DFT results

Compound, System, Theory, Remark, Thermodynamic charge-state transition energy (+1/0) measured from the valence band top of amorphous In2O3 [eV]
an O vacancy with added NH near the interface of amorphous HfO2 on amorphous In2O3, 2.4 Å into the amorphous In2O3 from interface 1, TASK, one site in one model; a metastable level in HSE06; the glass itself may hold the carrier; the passivant doesn't stay bonded at the defect; the same calculation in HSE06 missed its lab check, 0.77